DFT results

Task: estimate the DFT (LDA) result for AsTi in P63/mmc.
Answer: near-Fermi-level density of states (DOS, window half-width ≈ 0.2 eV) 0.414 states/eV per atom